DFT results

* interstitially incorporated C close to where the SiO$_2$ film meets the 4H-SiC(1$\bar{1}$00) substrate, 0.9 Å into the 4H-SiC from interface 1, bonded to 3 C at charge +2, bonded to 3 C + 1 Si at charge -4: HSE06 (remark: one site in one model; includes a wider rearrangement of the stack; the defect moves or rebonds away from this site; this method missed its lab check) ε$_{vert}$(+2 → +1) − E$_{VBM}$ of 4H-SiC 1.34 eV, reorganization energy in the final charge state, q = +2 → +1 0.80 eV, total mass-weighted displacement, +2/+1 2.7 amu^½ Å